the gas-phase addition OsO4 + HBr → OsO3(OH)Br / ωB97X-D3(BJ) / Hirshfeld charge on the Os in the product 0.89 e